anti-CdCl2-type Y2C, absolute temperature 300 K by r2SCAN+rVV10 => median mean free path of heat carriers 58 nm, median vg (heat carriers) 3.1 km/s, median relaxation time of heat-carrying phonons 19 ps